Calculated properties

## Pd3P in Pnma, (010) surface, 7.4 Å film
DFT-PBEsol results
work function φ: 4.82 eV

## WC-type molybdenum phosphide, (11-20) surface plane, 4.8 Å film
DFT-PBEsol results
remark: doubtful
electronic density of states near the Fermi level (within about 0.2 eV): 0.401 states/eV per atom

## Sn2In2Au in No. 41, Zn_Au, 25% Zn
DFT-PBEsol results
electronic density of states near the Fermi level (within about 0.4 eV): 0.439 states/eV per atom

## tellurium-I, (10-11) surface plane, 11.6 Å film
DFT-PBEsol results
nearest-neighbor distance averaged over all atoms: 2.874 angstrom
film thickness (nucleus to nucleus): 10.08 angstrom
minimum nearest-neighbour distance: 2.724 angstrom